Calculated properties

GGA-PBEsol run on Ti3NbLi4 (space group Im-3m, No. 229) finished: magnetic moment = 0.1 μB per atom
PW91 run on GaAl2P3 (space group Imm2) finished: atomic volume = 21 Å³/atom
SCAN run on Si7GeC3Sn3 (space group Cm) finished: DOS near EF (about ±0.4 eV) = 0.110 states/eV per atom
GGA-PBEsol run on B2NP (space group R3m, No. 160), (11-20) face, 4.3 Å thin film finished: WF = 5.5 eV